DFT results

Task: estimate the DFT-r2SCAN result for tetragonal La2Y2O4TeF2 (I4/mmm, #139).
Answer: formation energy per atom -3.75 eV/atom

Q: What does DFT-r2SCAN give for Ca24Mg7PtO32 (Fmmm)?
A: The formation energy per atom is -2.98 eV/atom.